Computed values

## Rh$_{2}$Co, (0001) surface slab, t$_{film}$ ≈ 13 Å, surface ∥ parent {111}_cubic, outermost Rh → Ag
MS-PBEl results
remark: doubtful
net magnetization: 0.8 μB/atom

## La$_{2}$Ir, (10-10) surface slab, t ≈ 11 Å, outermost La atoms replaced with Ce
LDA (VWN) results
net magnetization: 0.2 μB/atom

## TiCrCo$_{10}$ (space group P1)
OFR2 results
remark: doubtful
net magnetization: 0.8 μB/atom

## VPd$_{3}$ (space group Pm-3m)
OFR2 results
net magnetization: 0.3 μB/atom

## RuAl$_{8}$, (100) surface slab, t$_{film}$ ≈ 13 Å, surface ∥ parent {110}_cubic, outermost Al → Co
DFT-HSE06 results
net magnetization: 0.5 μB/atom

## VPt3 (space group P63/mmc), (0001) surface, 4.5 Å film
AM05 results
net magnetization: 0.1 μB/atom

## MgVN$_{2}$ (space group R-3m), (11-20) face, 4.3 Å thin film
SCAN+rVV10 results
net magnetization: 0.1 μB/atom

## FePdNi4 (space group C2/m), (100) surface, 15.1 Å film
DFT-PBEsol results
net magnetization: 1.0 μB/atom

## FeCo$_{3}$Ga$_{2}$ (space group P4/mmm)
DFT-PBEsol results
net magnetization: 0.9 μB/atom

## YHfP$_{2}$, (11-20) surface slab, thickness ≈ 8 Å, indices referred to the ordered cell, Er substituted for the outermost Y
DFT-PBEsol results
net magnetization: 0.3 μB/atom

## BaIrSbO$_{6}$ (space group P312), (11-20) face, 5.3 Å thin film
DFT-HSE06 results
net magnetization: 0.0 μB/atom

## NbCr (space group Pm-3m), (110) face, 4.3 Å thin film
DFT-HSE06 results
net magnetization: 1.0 μB/atom

## FeTlO3 (space group No. 148)
DFT-PBEsol results
remark: not the ground state
net magnetization: 0.5 μB/atom

## Cs2OsCl6 (space group Fm-3m)
DFT (LDA) results
net magnetization: 0.2 μB/atom

## TiTaMn (space group I4mm), (100) surface, 10.6 Å film
DFT-r2SCAN results
net magnetization: 0.3 μB/atom

## Fe2Ir5Ni2, (001) film, about 11 Å thick (on the ordered crystal's own axes)
DFT-PBEsol results
remark: not the ground state
net magnetization: 0.6 μB/atom

## BaIrRhCu (space group R3m)
DFT-r2SCAN results
net magnetization: 0.2 μB/atom

## NpPt (space group Cmcm), (010) face, 20.6 Å thin film
DFT-r2SCAN results
remark: doubtful: the cells may be in different spin or electronic states, so their differences needn't come from the stated change
net magnetization: 2.0 μB/atom

## VSnO$_{4}$ (space group I4$_{1}$md)
r2SCAN+D3(BJ)-ATM results
net magnetization: 0.2 μB/atom

## Ti$_{6}$Al$_{2}$C (space group Fm-3m), (111) face, 18.9 Å thin film
DFT (LDA) results
net magnetization: 0.0 μB/atom

## RuCs$_{2}$F$_{2}$I$_{4}$ (space group I4/mmm, no. 139)
DFT-HSE06 results
net magnetization: 0.2 μB/atom

## Fe$_{3}$Co$_{4}$, (001) surface slab, t$_{film}$ ≈ 10 Å, surface ∥ parent {100}_cubic, outermost Co → Ni
DFT-HSE06 results
remark: doubtful: the cells may be in different spin or electronic states, so their differences needn't come from the stated change
net magnetization: 2.2 μB/atom

## MnRhSb (space group F-43m), (110) face, 8.5 Å thin film
DFT-r2SCAN results
net magnetization: 1.4 μB/atom

## Np2Pt2In (space group P4/mbm), (100) surface, 7.6 Å film
DFT-HSE06 results
remark: not the ground state
net magnetization: 1.7 μB/atom